crystal  symmetry  theory  result
Ti3NiPt2Ga2Al  Amm2, orthorhombic  DFT (r2SCAN)  asymmetry parameter η of the Ni EFG tensor 0.18; Vzz at the Pt nucleus 23.7 ×10²¹ V/m²; asymmetry parameter η of the Pt EFG tensor 0.23
Co2IrO6  P42/mnm, tetragonal  r²SCAN+U  asymmetry parameter η of the Co EFG tensor 0.26; Vzz at the Ir nucleus -40.3 ×10²¹ V/m²; asymmetry parameter η of the Ir EFG tensor 0.33